DFT results

- AlSb (space group F-43m), Sn on Al's site at the intrinsic stacking fault on (111), charge +1: PBEsol on rescaled r2SCAN geometries (VASP) (remark: not checked against measurements; uncertain by about 0.005 eV from the potential step across the fault) dopant segregation energy at the site closest to the fault plane, taken from the side of the polar fault with the lower dopant energy, negative values meaning segregation is favored -0.004 eV, dopant segregation energy at the most favorable site near the fault, taken from the side of the polar fault with the lower dopant energy, negative values meaning segregation is favored -0.008 eV
- scission of surface-bound CH₃OH into surface-bound CH₃ and OH on Mo(111): harmonic transition-state theory on RPBE//rev-vdW-DF2 log10 of the rate constant of the forward reaction in s⁻¹ at 200 °C -0.2, log10 of the rate constant of the forward reaction in s⁻¹ at 300 °C 2.0, log10 of the rate constant of the forward reaction in s⁻¹ at 400 °C 3.5, log10 of the reverse rate constant in s⁻¹ at 300 °C, per site at unit coverages -9.8, log10 of the reactive sticking coefficient at 300 °C -11.0
- HCl adsorbed on hydroxylated hexagonal La₂O₃(0001) with 10.0 OH per nm², coverage 0.83 per nm², reacted: split into Cl (on La) and H (on O), 1 Cl-H bond opened: r2SCAN+rVV10 (remark: not checked against measurements; one of several forms of this termination; the surface is metastable, as it has a lower form; other products may be lower) reactive adsorption energy relative to the gas-phase molecule (negative = exothermic) -2.22 eV
- aluminum nitride, aluminum interstitial (Alᵢ), charge -1, atom: N with 4 Al at 1.82 to 1.87 Å, 3.4 Å from the defect: HSE06 ΔSCF on r2SCAN geometries (remark: such values missed their lab check) N 1s core-electron binding energy shift (ΔCEBE) relative to the pristine lattice -1.03 eV
- the reaction Ru(C2H5)Cp(CO)2* + O* → Ru(C2H4)Cp(CO)2* + OH* on Ru(0001): r2SCAN+rVV10//rev-vdW-DF2 (remark: this method puts whole depositions too far uphill) reaction energy for separately adsorbed reactants and products -0.86 eV
- LaRhSn (space group P-62m), r2SCAN structure: LAK + Boltzmann transport with a constant mean free path (remark: the same calculation in r2SCAN missed its lab check) low-field ordinary Hall constant at 295 K for a field applied along the a direction (positive if hole-like) -0.331 ×10⁻¹⁰ m³/C, ordinary Hall coefficient R_0 in the low-field limit (T = 295 K, H ∥ c, negative for electrons) 6.08 ×10⁻¹⁰ m³/C, orientation-averaged normal Hall coefficient at 295 K (low field, negative for n-type conduction) 1.81 ×10⁻¹⁰ m³/C
- bare W(110), reaction [C6H5N]H* + Hf(OiPr)4 → [C6H5N]Hf(OiPr)3* + iPrOH (Hf(OiPr)4 = tetraisopropoxohafnium) at a full inhibitor layer of aniline (bound by aniline → C6H6N* + ½ H2; 2.0 per nm²), 1.48 nm² cell, gas at 10 Pa: transition-state theory on optB88-vdW//r2SCAN+rVV10 (remark: not checked against measurements; with estimated vibrations) log10(r_net / s⁻¹) per site at 150 °C, competing reactions neglected 4.0, log10(r_net / s⁻¹) per site at 250 °C, competing reactions neglected 4.0, log10(r_net / s⁻¹) per site at 350 °C, competing reactions neglected 4.0
- InGaZnO₄ (amorphous), In atom (neighbours O at 2.06, 2.07, 2.11 and 2.64 Å; nearest metal Ga at 3.28 Å; 1.91 Å from the defect) with the most spin in its sphere at an O vacancy (charge +1; the missing O was bonded to 2 In and 1 Ga; nearest metals In at 1.9 Å, In at 2.0 Å, Ga at 2.6 Å, Ga at 2.7 Å and In at 3.5 Å): LAK on r2SCAN geometries (remark: not checked against measurements; a learned potential made the glass; the isotropic part lacks core polarization) isotropic hyperfine constant A_iso of ¹¹⁵In 2693 MHz, smallest-magnitude principal value of the ¹¹⁵In hyperfine tensor 2617 MHz, ¹¹⁵In hyperfine coupling tensor principal component (intermediate in magnitude) 2618 MHz, largest-magnitude eigenvalue of the In-115 hyperfine matrix 2843 MHz
- bare Cu(111) surface, inhibitor layer of FC6H4NH2 (bound by FC6H4NH2 → C6H5NF* + ½ H2), simulation cell cross-section 1.48 nm²: rev-vdW-DF2//r2SCAN+rVV10 (remark: r2SCAN+rVV10 missed its lab check on layers' densities and losses) coverage-dependent reaction energy per added molecule (4 to 4.7 molecules per nm²) 0.17 eV
- GeEt4 adsorbed on α-cristobalite SiO2(101) with 4.9 single silanols per nm², non-dissociative adsorption, θ = 0.61 nm⁻²: r2SCAN+rVV10 net atoms-in-molecules (Bader) charge on the adsorbate 0.02 e, shift in the local vacuum level above the surface upon adsorption -0.21 eV
- GaAs (space group F-43m), interstitial Cu at the As core of the 30° Shockley partial, Burgers vector 1/6⟨112⟩, line along ⟨110⟩, glide plane (111), core structure: glide set, with its core atoms paired along the line, one defect per 16.0 Å of line: r2SCAN (remark: this method missed its lab check in Si; includes the potential of a charged line, which depends on the cell) segregation energy to the dislocation with E_F at VBM + 0.1 eV, sign chosen so that positive means attraction 0.57 eV, segregation energy to the dislocation with E_F at VBM + 0.65 eV, sign chosen so that positive means attraction 1.67 eV
- gas-phase reaction ReI2 → ReI + I: PBE0-D3(BJ) Re-I bond length to the leaving ligand in the reactant 2.604 Å, sum of Wiberg-Mayer bond orders to the leaving ligand 0.83, relaxed bond force constant k_relaxed for the bond that dissociates 183 N/m, q_Bader(leaving ligand) in the reactant -0.42 e, non-ZPE-corrected dissociation energy to fragments in their unrelaxed geometries 361 kJ mol⁻¹
- SiFI₃/C54-TiSi₂(111) (Si-terminated): r2SCAN+rVV10//rev-vdW-DF2 (remark: the same calculation in rev-vdW-DF2 missed its lab check) E_ads (negative if bound) -0.63 eV, formation energy w.r.t. HF(g) + SiH₄(g) + HI(g) + H₂(g) -3.95 eV
- cobalt atom replacing tungsten next to a missing sulfur atom in a free-standing 2H-WS₂ monolayer: HSE06 (remark: such values missed their lab check) (+/0) thermodynamic transition level above the valence band edge 0.36 eV, (+/0) thermodynamic transition level below the conduction band edge 2.00 eV, vacuum-aligned ε(+1/0) -5.75 eV, (0/-) thermodynamic transition level above the valence band edge 1.42 eV, (0/-) thermodynamic transition level below the conduction band edge 0.95 eV, vacuum-aligned ε(0/-1) -4.70 eV
- the gas-phase dissociative electron attachment e⁻ + HNC → NH⁻ + C, parent molecule: hydrogen isocyanide: CCSD(T)//ωB97X-D3(BJ) (remark: not checked against measurements) thermochemical threshold at 0 K 8.67 eV
- SiCl4 adsorbed on Si-terminated tetragonal MoSi2(112) precovered with 3.2 CH per nm², cell cross-section 1.24 nm^2: rev-vdW-DF2 (remark: this method missed its lab check on clean surfaces) E_ads (negative if bound) -0.46 eV, E_ads − E_ads(clean surface), positive if weaker -0.06 eV
- isolated neutral Ge–Hg atom pair, lowest electronic state found, positive when Hg carries the partial positive charge: scalar-relativistic r2SCAN permanent dipole moment (PDM) at R = 1.4 Å 0.37 D, permanent dipole moment (PDM) at R = 1.5 Å 0.64 D, permanent dipole moment (PDM) at R = 1.6 Å 0.86 D, permanent dipole moment (PDM) at R = 1.8 Å 1.19 D, permanent dipole moment (PDM) at R = 2 Å 1.44 D, permanent dipole moment (PDM) at R = 2.2 Å 1.60 D
- 4H-silicon carbide (space group P6₃mc), substitutional sulfur impurity at the silicon site (S_{Si}), lowest-energy configuration for each charge state: DD-r2SCAN (remark: not checked against measurements) lowest principal value of the elastic dipole tensor for q = +2, E_F = E_VBM (positive = expansive) -10.7 eV, intermediate principal double-force moment of the defect (elastic dipole, positive = expansive), charge +2, Fermi level at the top of the valence band -1.8 eV, largest eigenvalue of the defect force-dipole tensor at charge +2, with the Fermi level at the valence band edge (positive when the defect expands the lattice) -1.8 eV
- zircon-type hafnium orthosilicate, fluorine interstitial defect (Fᵢ), ground-state configuration along the migration path: r2SCAN (remark: a rival form or path lies close; not checked against measurements) lowest principal value of the elastic dipole tensor for q = +1, E_F = E_VBM (positive = expansive) 3.7 eV, intermediate principal double-force moment of the defect (elastic dipole, positive = expansive), charge +1, Fermi level at the top of the valence band 16.1 eV, largest eigenvalue of the defect force-dipole tensor at charge +1, with the Fermi level at the valence band edge (positive when the defect expands the lattice) 19.7 eV
- porous organosilicate glass (SiCOH) with two methyl groups to three Si (modelled as Si27C18O45H54), one H2O molecule, at one cell's bottleneck, centred 2.9 Å from the nearest atom of the undisturbed glass, closest contact H to O 2.08 Å, at the transition state: r2SCAN+rVV10 (remark: the glass is a bond-switching model; a lower path may be missing) maximum guest harmonic frequency in the frozen-host approximation 3850 cm⁻¹, harmonic vibrational frequency of the guest's 2nd highest mode with the glass atoms frozen 3750 cm⁻¹, 3rd highest harmonic frequency of the guest (host atoms fixed) 1630 cm⁻¹, 4th highest harmonic frequency from the guest-only partial Hessian 420 cm⁻¹, 5th highest harmonic frequency from the guest-only partial Hessian 210 cm⁻¹, 6th highest harmonic frequency from the guest-only partial Hessian 150 cm⁻¹
- tetragonal (P42/nmc) ZrO2 with Ge on 6.25% of the cation sites, clamped to the polar phase's (111) plane at +2% biaxial strain, in its own lowest orientation, one quasi-random Zr30Ge2O64 cell: PBEsol (remark: not checked against measurements; the tetragonal cell is distorted, and is tetragonal only on average) calculated band-gap energy (counting any defect levels) 4.10 eV
- amorphous mixed oxide of indium, gallium and zinc in the atomic proportions 1:1:4, O atom (of a hydroxyl; neighbours Zn at 2.01 Å (which has 5 O), Zn at 2.05 Å (4 O), Zn at 2.12 Å (5 O); H at 0.976 Å; 0.98 Å from the defect) at an O vacancy holding two H (charge +2; as one H on metal and a hydroxyl; the missing O was bonded to 4 Zn; nearest metals Zn at 2.0 Å, Zn at 2.3 Å, Zn at 2.3 Å, Zn at 2.3 Å and Zn at 3.5 Å): HSE06 ΔSCF on r2SCAN geometries (remark: a learned potential made the glass; without the cell's charged background, about 0.2 eV higher per unit of positive charge) core-electron binding energy shift ΔCEBE of O 1s from the O mean in the defect-free film 1.70 eV
- the reaction Si2H6* + Br* → SiH3SiH2* + HBr* on Si-terminated TaSi2(10-12): harmonic transition-state theory on RPBE//rev-vdW-DF2 (remark: an adsorbate has partly split) log10 of the forward rate constant in site⁻¹ s⁻¹ at 200 °C and unit coverages 0.6, log10 of the forward rate constant in site⁻¹ s⁻¹ at 300 °C and unit coverages 3.0, log10 of the forward rate constant in site⁻¹ s⁻¹ at 400 °C and unit coverages 4.6
- ferroelectric LN (space group R3c), substitutional chromium impurity at the niobium site (Cr_{Nb}): HSE06 shortest Cr–O separation, defect charge -2 1.96 Å, displacement of Cr from the lattice site in charge state -2 0.12 Å
- β-PbF₂ (111) surface, reaction Pb* + 2 F* + Hhfac(g) → Pb vacancy + PbF(hfac)(g) + HF(g) at a top Pb atom (originally bonded to 7 F), 1.35 nm^2 surface supercell: RPBE//r2SCAN+rVV10 (remark: r2SCAN+rVV10 missed its lab check on which materials etch; the vacancy's form may be peculiar to r2SCAN+rVV10) ΔE_overall per atom removed 2.69 eV
- substitutional Rh on the Ru site in amorphous Ru₅₀Ta₅₀, averaged over sites: RPBE on r2SCAN geometries (remark: not checked against measurements; a learned potential made the glass; only 2 sites gave a value) substitutional formation energy referenced to bulk Rh and bulk Ru -0.41 eV
- diamond-cubic Ge (space group Fd-3m), vanadium (V, which isn't a vacancy) on Ge's site, with the pure elements as reservoirs: r2SCAN with HSE06 band edges (remark: an unsure finite-size correction; not checked against measurements) formation energy with the Fermi level at midgap 1.48 eV, equilibrium charge state for a mid-gap Fermi level -1 e
- dissociative attachment process e + SiF₂I → F⁻ + SiFI in the gas phase: ωB97M-V//ωB97X-D3(BJ) (remark: not checked against measurements) thermochemical threshold at 0 K 1.17 eV
- gas-phase oxidative addition RhCp + HCl → RhHCpCl: r2SCAN-D4 on a saddle from the learned potential OrbMol-v2 (remark: not checked against measurements; DFT didn't confirm this saddle) transition-state electronic energy relative to the separated reactants (triplet path, step 2 of 2) -99.1 kJ/mol
- WOCl₄ on a free-standing MoS₂ monolayer, non-dissociative adsorption, θ = 0.72 nm⁻²: r2SCAN+rVV10 energy cost of deforming the surface to its adsorbed geometry 0.00 eV, molecular deformation energy on adsorption 0.00 eV, interaction energy of adsorbate and substrate frozen in their adsorbed geometries -0.53 eV, nonlocal vdW term of the adsorption energy -0.41 eV, change in zero-point energy upon adsorption 0.01 eV, harmonic wavenumber of the highest-frequency adsorbate mode 1060 cm⁻¹
- fcc Ir Σ3 (112)[1-10] symmetric tilt grain boundary: PBEsol (remark: not checked against measurements) separation work 5.26 J/m^2
- a free-standing (011) film of 8 cation layers cut from polar orthorhombic (Pca21) HfO2, polar axis c, with 3 × (O replaced by NH) on each face per 37 Å² cell: one-shot HSE06 on r2SCAN+rVV10 orbitals and geometries (remark: this method missed its lab check; sensitive to the arrangement of H; the k-mesh can miss a band edge) depth of the bulk valence band maximum below the vacuum level of the positive polar face 5.67 eV, depth of the bulk valence band maximum below the vacuum level of the negative polar face 6.98 eV